First-principles data

crystal  case  functional  remark  energy of the highest occupied electronic state of the slab with respect to the vacuum level [eV]  lowest unoccupied state of the slab, referenced to vacuum [eV]
amorphous HfO2 with 6.7×10¹⁴ OH/cm²  full inhibitor layer of CF3C2H4SH (bound by CF3C2H4SH + OH* → C3H4SF3* + H2O), 1.19 nm² periodic slab, molecular surface concentration 3.3 nm⁻²  r²SCAN+rVV10  one patch of a glass that a learned potential made  -6.46  -2.59